Formula & Space group & Theory & Remark & Lowest plasmon resonance energy (max-conductivity or avg. polarization) [eV] \\
\hline
SnAu$_2$Sc$_2$ & #127 & r2SCAN, for the best-conducting or the mean polarisation & above a zero of ε1 at 4.73 eV that is too damped to count & 12.54 \\